Computed values

We ran GGA-PBEsol on Ca₅MgS₆ [C2/m] and found that its bulk modulus is 64 GPa.
We ran r²SCAN on In₄C₂SSe [I4̄] and found that its bulk modulus is 83 GPa.
When MgHgZn₂Te₄ [P4̄m2] is calculated with SevenNet-l3i5 (machine-learned potential), the bulk modulus is 39 GPa.
When Pd₂CoAu [P4/mmm] is calculated with HSE, the bulk modulus is 130 GPa.
When CrTiCoSi [F4̄3m] is calculated with GGA-PBEsol, the bulk modulus is 220 GPa.
We ran PET-OMat-S (machine-learned potential) on CaLa₂Cu [R3̄m] and found that its bulk modulus is 23 GPa.
We ran PET-OMAD-S (machine-learned potential) on Y4Si2N [I4/mmm] and found that its bulk modulus is 86 GPa.
When MgCd₅Pt₄Au₂ [I4/mmm] is calculated with PET-OMat-S (machine-learned potential), the bulk modulus is 118 GPa.
When Fe₂CoNi₅ [P2/m] is calculated with GGA-PBEsol, the bulk modulus is 226 GPa.
We ran GGA-PBEsol on VRh₂Pd [P4/mmm] and found that its bulk modulus is 265 GPa.
We ran GGA-PBEsol on PtTeO₄ [I4̄] and found that its bulk modulus is 36 GPa.
We ran GGA-PBEsol on Ta₂VB₄ [Immm] and found that its bulk modulus is 297 GPa.
When Sc₄In₂AsTe [Cmmm] is calculated with PET-OMat-S (machine-learned potential), the bulk modulus is 57 GPa.
We ran MACE-MPA-0 (machine-learned potential) on Sr₉Te₂Se [C2/m] and found that its bulk modulus is 16 GPa.
When In₂Ga₄PAs₅ [Pmm2] is calculated with PET-MAD-S 1.6 (machine-learned potential), the bulk modulus is 62 GPa.
When BaCa₂Zn₃O₃S₃ [R3] is calculated with MACE-MPA-0 (machine-learned potential), the bulk modulus is 61 GPa.
We ran rVV10 on Y₄SeS₃Cl₄ [Fmm2] and found that its bulk modulus is 32 GPa.
We ran GGA-PBEsol on Pb4CdHgS4Se2 [P1] and found that its bulk modulus is 39 GPa.
We ran GGA-PBEsol on Al3SbTe2 [Immm] and found that its bulk modulus is 64 GPa.
When LaYTl₂Te₄ [P2/m] is calculated with PET-MAD-S 1.6 (machine-learned potential), the bulk modulus is 29 GPa.
When In₂GaNSb₂ [P4̄m2] is calculated with PET-OMat-S (machine-learned potential), the bulk modulus is 54 GPa.
When Nb₃V₃C₂N₄ [P3m1] is calculated with GGA-PBEsol, the bulk modulus is 308 GPa.
We ran PET-MAD-S 1.6 (machine-learned potential) on Ba₂Cu₂In [Immm] and found that its bulk modulus is 34 GPa.
When Ir₃Sn₂Pb [R32] is calculated with PET-OMAD-S (machine-learned potential), the bulk modulus is 154 GPa.
We ran GGA-PBEsol on BaCaGa [I4mm] and found that its bulk modulus is 22 GPa.
When Al2SiSe [I-42d] is calculated with LDA, the bulk modulus is 66 GPa.
When SrCaAu₂Ga₂ [P3̄m1] is calculated with HSE, the bulk modulus is 54 GPa.
When La₂Co₄B₂SiGe [Amm2] is calculated with PET-OMat-S (machine-learned potential), the bulk modulus is 114 GPa.
When HfAsP [P4/nmm] is calculated with PET-MAD-S 1.6 (machine-learned potential), the bulk modulus is 108 GPa.
When SrPdAuAg [I-4m2] is calculated with PET-MAD-S 1.6 (machine-learned potential), the bulk modulus is 71 GPa.
We ran rVV10 on In2AsPSe8 [P1] and found that its bulk modulus is 24 GPa.
When LuAu₅ [F4̄3m] is calculated with HSE, the bulk modulus is 127 GPa.